Computed values

Crystal  Space group  System  Method  Isotropic part of the nitrogen-14 hyperfine tensor [MHz]  b(¹⁴N) in A∥ = a + 2b [MHz]  ¹⁴N nuclear quadrupole coupling constant [MHz]  Voronoi atomic spin population ρ [electrons]
h-boron nitride  P6₃/mmc  Va_B center, at the measured lattice, charge -1, spin 1, about D3h symmetry, nucleus: N with 2 B at 1.40 Å, with the most spin, mean of 3 alike  PBEsol on HSE06 geometries  47.4  13.7  1.77  0.565